Simulation summary

1. WMoO4 (Cmmm): DFT-PBEsol formation enthalpy -2.0 eV per atom
2. GaAl2As3 (C222): vdW-DF3-opt2 formation enthalpy -0.4 eV per atom